DFT results

The Si self-interstitial (Siᵢ) in β-N₄Si₃ (charge -3, spin 1/2, about C3h symmetry, nucleus: N with 3 Si at 1.73 to 1.82 Å, 2.73 Å from the atom with the most spin, mean of 3 alike) was studied in PBEsol on HSE06 geometries, where its isotropic ¹⁴N hyperfine coupling a equals -0.41 MHz, its axial ¹⁴N hyperfine coupling b (A∥ = a + 2b) equals 0.27 MHz, its quadrupole coupling eQVzz/h of ¹⁴N equals -2.22 MHz and its net spin on the atom (in its Voronoi cell) equals 0.007 electrons.